Calculated properties

Co₂RuTa (space group P4/mmm) by SevenNet-0 (machine-learned potential) (remark: without LO-TO splitting) -> highest zone-center phonon frequency 198 cm⁻¹